DFT results

According to r2SCAN, Sc3RuPt2 in No. 164 has a total DOS at the Fermi energy calculated with SOC of 0.62 per eV per atom and a cohesive energy including spin-orbit coupling of 5.82 eV atom⁻¹. At the r2SCAN level, Y8C3OSe4 in R-3m shows an Im ε_inter at ħω = 0.5 eV of 4.1, an Im ε_inter at ħω = 0.75 eV of 1.1, an Im ε_inter at ħω = 1 eV of 0.97, an Im ε_inter at ħω = 1.25 eV of 0.66, an Im ε_inter at ħω = 1.5 eV of 0.71 and an Im ε_inter at ħω = 2 eV of 5.3. At the r2SCAN level, MoMn2GeN in No. 123 shows a reflectivity (450 nm) of 52 %, a reflectivity (550 nm) of 55 %, a reflectivity (633 nm) of 53 % and a reflectivity (650 nm) of 53 %. According to r2SCAN+rVV10, Zr4GeTe4 in C2/m has a computed band gap including spin-orbit coupling of 0.00 eV.